We ran r2SCAN meta-GGA on hexagonal BaTl<sub>3</sub> (P6<sub>3</sub>/mmc) and found that its ρ<sub>ph</sub>(300 K) along the best-conducting direction (r2SCAN) is 37.24 μΩ-cm, its ρ<sub>max</sub>/ρ<sub>min</sub> over crystal directions in r2SCAN is 2.52, its ρ<sub>ph</sub>(77 K) from Ziman's resistivity formula is 15.07 μΩ-cm, its temperature coefficient of the phonon-limited resistivity at 300 K in r2SCAN is 0.34 % per K, its Drude momentum relaxation time at T = 300 K calculated with r²SCAN is 5.2 fs and its ħω_p (r²SCAN) is 3.90 eV.
We ran r2SCAN meta-GGA on inverse perovskite Lu<sub>3</sub>InN and found that its ρ<sub>ph</sub>(300 K) along the best-conducting direction (r2SCAN) is 22.89 μΩ-cm.
We ran r2SCAN meta-GGA on LaNi2Ge (R-3m) and found that its ρ<sub>ph</sub>(300 K) along the best-conducting direction (r2SCAN) is 14.32 μΩ-cm, its ρ<sub>max</sub>/ρ<sub>min</sub> over crystal directions in r2SCAN is 4.19, its r2SCAN electron-phonon resistivity at 77 K in the Ziman approximation is 3.63 μΩ-cm, its temperature coefficient of the phonon-limited resistivity at 300 K in r2SCAN is 0.351 % per K, its Drude momentum relaxation time at T = 300 K calculated with r²SCAN is 10.8 fs and its ħω_p (r²SCAN) is 4.86 eV.
We ran r2SCAN meta-GGA on tetragonal NbSiAs (P4/nmm) and found that its ρ<sub>ph</sub>(300 K) along the best-conducting direction (r2SCAN) is 37.24 μΩ-cm, its ρ<sub>max</sub>/ρ<sub>min</sub> over crystal directions in r2SCAN is 1.38, its r2SCAN electron-phonon resistivity at 77 K in the Ziman approximation is 5.26 μΩ-cm, its temperature coefficient of the phonon-limited resistivity at 300 K in r2SCAN is 0.381 % per K, its Drude momentum relaxation time at T = 300 K calculated with r²SCAN is 26.1 fs and its ħω_p (r²SCAN) is 2.14 eV.
We ran r2SCAN meta-GGA on Nb3Ir (Pm-3n) and found that its ρ<sub>ph</sub>(300 K) along the best-conducting direction (r2SCAN) is 30.12 μΩ-cm, its ρ<sub>max</sub>/ρ<sub>min</sub> over crystal directions in r2SCAN is 1, its r2SCAN electron-phonon resistivity at 77 K in the Ziman approximation is 4.30 μΩ-cm, its temperature coefficient of the phonon-limited resistivity at 300 K in r2SCAN is 0.37 % per K, its Drude momentum relaxation time at T = 300 K calculated with r²SCAN is 9.4 fs and its ħω_p (r²SCAN) is 4.15 eV.
When cubic Nb<sub>3</sub>Sb (Pm-3n) is calculated with r2SCAN meta-GGA, the ρ<sub>ph</sub>(300 K) along the best-conducting direction (r2SCAN) is 75.22 μΩ-cm, the ρ<sub>max</sub>/ρ<sub>min</sub> over crystal directions in r2SCAN is 1, the ρ<sub>ph</sub>(77 K) from Ziman's resistivity formula is 9.81 μΩ-cm, the temperature coefficient of the phonon-limited resistivity at 300 K in r2SCAN is 0.37 % per K, the Drude momentum relaxation time at T = 300 K calculated with r²SCAN is 11.6 fs and the ħω_p (r²SCAN) is 2.37 eV.
We ran r2SCAN meta-GGA on half-Heusler ZrRuSb and found that its ρ<sub>ph</sub>(300 K) along the best-conducting direction (r2SCAN) is 62.81 μΩ-cm, its ρ<sub>max</sub>/ρ<sub>min</sub> over crystal directions in r2SCAN is 1, its r2SCAN electron-phonon resistivity at 77 K in the Ziman approximation is 10.64 μΩ-cm, its temperature coefficient of the phonon-limited resistivity at 300 K in r2SCAN is 0.36 % per K, its Drude momentum relaxation time at T = 300 K calculated with r²SCAN is 4.6 fs and its ħω_p (r²SCAN) is 4.10 eV.
We ran r2SCAN meta-GGA on LiPtH (P4/mmm) and found that its ρ<sub>ph</sub>(300 K) along the best-conducting direction (r2SCAN) is 1.78 μΩ-cm, its ρ<sub>max</sub>/ρ<sub>min</sub> over crystal directions in r2SCAN is 1.92, its r2SCAN electron-phonon resistivity at 77 K in the Ziman approximation is 0.36 μΩ-cm, its temperature coefficient of the phonon-limited resistivity at 300 K in r2SCAN is 0.528 % per K, its Drude momentum relaxation time at T = 300 K calculated with r²SCAN is 23.7 fs and its ħω_p (r²SCAN) is 8.88 eV.